DFT results

At the GFN1-xTB (tight binding) level, alpha-gallium oxide (R-3c) (-1.2% biaxial strain in the (10-10) plane) shows a strain energy Es of 1.838 meV per atom and a half-trace of the in-plane stress tensor (compression negative) of -2.413 GPa.
According to Tersoff (force field), zinc oxide (ZnO) (R3m) (+3% uniaxial strain along [0001]) has a strain energy Es of 5.027 meV per atom and a uniaxial stress σ (positive in tension) of 4.703 GPa.
At the DFT-LDA level, vanadium pentasulfide (V2S5) (P21/m) (-0.5% biaxial strain in the (001) plane) shows a strain energy Es of 0.404 meV per atom and a half-trace of the in-plane stress tensor (compression negative) of -0.699 GPa.
At the PET-OMat-S+D3(BJ) (machine-learned potential) level, ZrTe2S6 (C2/m) (-2% biaxial strain in the (001) plane) shows a strain energy Es of 3.991 meV per atom and a half-trace of the in-plane stress tensor (compression negative) of -1.441 GPa.
At the r2SCAN+rVV10 level, SnSb2Te4 (R-3m) (-2.4% biaxial strain in the (0001) plane) shows a strain energy Es of 9.174 meV per atom and a half-trace of the in-plane stress tensor (compression negative) of -1.929 GPa.
According to r²SCAN, geikielite (MgTiO3) (R-3) (-1.2% uniaxial strain along [1-100]) has a strain energy Es of 1.251 meV per atom and a uniaxial stress σ (positive in tension) of -3.269 GPa.
At the GFN1-xTB (tight binding) level, B2NP (R3m) (+0.75% biaxial strain in the (0001) plane) shows a strain energy Es of 1.487 meV per atom and a half-trace of the in-plane stress tensor (compression negative) of 3.515 GPa.
According to vdW-DF3-opt1, zinc-blende ZnS (+2% uniaxial strain along [001]) has a strain energy Es of 1.176 meV per atom and a uniaxial stress σ (positive in tension) of 1.184 GPa.
At the PET-OMat-S (machine-learned potential) level, LaOsSi3 (I4mm) (-3% biaxial strain in the (001) plane) shows a strain energy Es of 22.73 meV per atom and a half-trace of the in-plane stress tensor (compression negative) of -6.845 GPa.
At the DFT-LDA level, ordered Ga0.5Al0.5N (P-4m2) (+0.8% biaxial strain in the (001) plane) shows a strain energy Es of 0.980 meV per atom and a half-trace of the in-plane stress tensor (compression negative) of 2.131 GPa.
According to PET-OMat-S+D3(BJ) (machine-learned potential), CdI2-type hafnium diselenide (+2% uniaxial strain along [0001]) has a strain energy Es of 1.278 meV per atom and a uniaxial stress σ (positive in tension) of 0.813 GPa.
At the MACE-MPA-0 (machine-learned potential) level, Mg3Hf2TiIr3Al3 (Imm2) (+1.5% biaxial strain in the (001) plane, other dimensions held) shows a strain energy Es of 7.393 meV per atom and a half-trace of the in-plane stress tensor (compression negative) of 4.714 GPa.
According to r²SCAN, ordered Mg0.5Cd0.5Te (P-4m2) (+1.5% biaxial strain in the (001) plane) has a strain energy Es of 1.710 meV per atom and a half-trace of the in-plane stress tensor (compression negative) of 0.562 GPa.
According to r²SCAN, wurtzite AlN (P63mc) (+2.25% shear strain between [0001] and [1-100]) has a strain energy Es of 2.031 meV per atom and a shear stress of 2.788 GPa.
At the r²SCAN level, zircon-type lutetium orthovanadate (+2% uniaxial strain along [110], other dimensions held) shows a strain energy Es of 2.921 meV per atom and a uniaxial stress σ (positive in tension) of 3.598 GPa.
According to r²SCAN, Ca3S2Te (P-3m1) (-2.25% biaxial strain in the (0001) plane) has a strain energy Es of 8.987 meV per atom and a half-trace of the in-plane stress tensor (compression negative) of -2.446 GPa.
According to PET-OMat-S+D3(BJ) (machine-learned potential), ordered Mg0.4Cd0.6Se (I-4m2) (+1% biaxial strain in the (001) plane, other dimensions held) has a strain energy Es of 1.785 meV per atom and a half-trace of the in-plane stress tensor (compression negative) of 1.012 GPa.
At the MACE-MPA-0 (machine-learned potential) level, ZrNbGe2Sb2 (P4mm) (-3% biaxial strain in the (001) plane, other dimensions held) shows a strain energy Es of 43.48 meV per atom and a half-trace of the in-plane stress tensor (compression negative) of -12.56 GPa.
At the EAM (force field) level, Ta3ZrW2 (P4/mmm) (+3% uniaxial strain along [001], other dimensions held) shows a strain energy Es of 11.19 meV per atom and a uniaxial stress σ (positive in tension) of 6.348 GPa.
At the BEEF-vdW level, CaLa2Ga3 (P4/mmm) (+2.4% uniaxial strain along [001]) (remark: doubtful) shows a strain energy Es of 1.223 meV per atom.
At the r2SCAN+SOC level, K3In2Br5 (I4/mmm) (+3.38% shear strain between [110] and [001]) shows a strain energy Es of 0.452 meV per atom and a shear stress of 0.119 GPa.
At the GGA-PBEsol level, ScInAl2N4 (C2/m) (+1% biaxial strain in the (001) plane) shows a strain energy Es of 2.507 meV per atom and a half-trace of the in-plane stress tensor (compression negative) of 4.149 GPa.
At the optB88-vdW level, gallium tantalate (GaTaO4) (Cmmm) (+3% uniaxial strain along [010], other dimensions held) shows a strain energy Es of 7.148 meV per atom and a uniaxial stress σ (positive in tension) of 6.783 GPa.
At the r²SCAN level, Ba3SrHf4O12 (Amm2) (+3.6% biaxial strain in the (001) plane, other dimensions held) (remark: doubtful) shows a strain energy Es of 40.96 meV per atom and a half-trace of the in-plane stress tensor (compression negative) of 11.88 GPa.
According to r2SCAN+D3(BJ)-ATM, Sr6S5Se (C2/m) (+2.25% biaxial strain in the (001) plane) has a strain energy Es of 8.062 meV per atom and a half-trace of the in-plane stress tensor (compression negative) of 2.018 GPa.
At the PET-MAD-S 1.6 (machine-learned potential) level, Zn2Si (Fm-3m) (+2% biaxial strain in the (001) plane) shows a strain energy Es of 3.290 meV per atom and a half-trace of the in-plane stress tensor (compression negative) of 1.659 GPa.
At the r²SCAN level, HgGaAlS3Se (P1) (-3% biaxial strain in the (010) plane, other dimensions held) shows a strain energy Es of 14.94 meV per atom and a half-trace of the in-plane stress tensor (compression negative) of -3.606 GPa.
At the r²SCAN level, Rb2TlInO4 (P2/m) (-1% biaxial strain in the (010) plane) shows a strain energy Es of 1.597 meV per atom and a half-trace of the in-plane stress tensor (compression negative) of -1.605 GPa.
At the GGA-PBEsol level, chalcopyrite CuBS2 (+2.25% biaxial strain in the (100) plane, other dimensions held) shows a strain energy Es of 11.80 meV per atom and a half-trace of the in-plane stress tensor (compression negative) of 5.818 GPa.
According to BLYP, Cs2SrF4 (I4/mmm) (+1% biaxial strain in the (001) plane, other dimensions held) has a strain energy Es of 0.983 meV per atom and a half-trace of the in-plane stress tensor (compression negative) of 0.617 GPa.
According to GFN1-xTB (tight binding), Ag2HgCl2Br2 (C2) (+1.12% shear strain between [001] and [010]) has a strain energy Es of 0.052 meV per atom and a shear stress of 0.043 GPa.
According to GGA-PBEsol, α-silver gallium oxide (R-3m) (-1% uniaxial strain along [11-20]) has a strain energy Es of 0.781 meV per atom and a uniaxial stress σ (positive in tension) of -2.123 GPa.